With HSE, we obtain for a Si dangling bond (Si_2Ge≡Si•) near the interface between nitrided SiO2 and Si0.75Ge0.25(110) strained to the Si lattice (at a depth of 0.7 Å in the Si0.75Ge0.25 from interface 1) (remark: one site in one model; one charge is only metastable; this method failed its lab check on Si and SiC) a trap energy ET − EV for the +1/0 transition, with respect to the Si0.75Ge0.25 valence band of -0.11 eV, an energy from the +1/0 defect transition level up to the Si0.75Ge0.25 CBM of 1.01 eV, a thermodynamic charge-state transition energy (+1/0) measured from the valence band top of amorphous SiO2 of 3.66 eV and a (+1/0) charge transition level below the CBM of amorphous SiO2 of 3.81 eV.
With r²SCAN, we obtain for an O vacancy with added H near the interface of HfO2/SiO2 on Si0.75Ge0.25(001) strained to Si (0.1 Å into the amorphous SiO2 from interface 1, the upper (001) face of Si0.75Ge0.25 against SiO2) (remark: one site in one model; the same calculation in HSE06 missed its lab check) a trap energy ET − EV for the +1/-1 transition, with respect to the Si0.75Ge0.25 valence band of 0.38 eV.